compound  case  functional  remark  thermochemical threshold energy at 0 K [eV]
gas-phase dissociative electron attachment e⁻ + ZnCl(hfac) → ZnCl⁻ + hfac  hfac: hexafluoroacetylacetonato  PBE0-D3(BJ)//ωB97X-D3(BJ)  not checked against measurements  2.11
the gas-phase dissociative ionization e⁻ + GaHBr2 → GaBr2⁺ + H + 2 e⁻  -  CCSD(T)//ωB97X-D3(BJ)  not checked against measurements  11.02
gas-phase dissociative ionization e⁻ + IrCp2 → IrCp⁺ + Cp + 2 e⁻  -  B2GP-PLYP-D3(BJ)//ωB97X-D3(BJ)  not checked against measurements  11.23
gas-phase dissociative electron attachment e⁻ + SiMe3(NC4H8) → SiMe2(NC4H8) + CH3⁻  ligand: pyrrolidino  r2SCAN-D4//ωB97X-D3(BJ)  not checked against measurements  3.66
gas-phase dissociative ionization e⁻ + Si(CH2Ph)Cl3 → SiCl3 + CH2Ph⁺ + 2 e⁻  -  B2GP-PLYP-D3(BJ)//ωB97X-D3(BJ)  not checked against measurements  10.59
process e⁻ + TaF5(PH3) → TaF4(PH3)⁻ + F (DEA, gas phase, product anion as loosely associated fragments)  -  PBE0-D3(BJ)//ωB97X-D3(BJ)  not checked against measurements  4.58
electron-induced loss of a singly charged oxygen cation from gas-phase MoO2H2 leaving neutral Mo(O)H2 and 2 free electrons  -  CCSD(T)//ωB97X-D3(BJ)  not checked against measurements; a large triples correction  20.15
electron-induced loss of a singly charged chlorine cation from gas-phase PtCl3 leaving neutral PtCl2 and 2 free electrons  -  B2GP-PLYP-D3(BJ)//ωB97X-D3(BJ)  not checked against measurements  14.80
the gas-phase ion-pair formation e⁻ + SiOCl → SiO⁺ + Cl⁻ + e⁻  -  r2SCAN-D4//ωB97X-D3(BJ)  not checked against measurements  9.99
gas-phase dissociative ionization e⁻ + Ta(NEt)F3 → Ta(NEt)F2 + F⁺ + 2 e⁻  -  r2SCAN-D4//ωB97X-D3(BJ)  not checked against measurements  24.04
gas-phase dissociative ionization e⁻ + Ir(C5Me5)(CO) → Ir(CO)⁺ + C5Me5 + 2 e⁻  -  B2GP-PLYP-D3(BJ)//ωB97X-D3(BJ)  not checked against measurements; a ground state's spin is unsure  12.28
fragmentation of an isolated Mg(SiH3)2 molecule into Mg(SiH3)⁻ and SiH3 upon electron attachment  -  ωB97M-V//ωB97X-D3(BJ)  not checked against measurements  1.27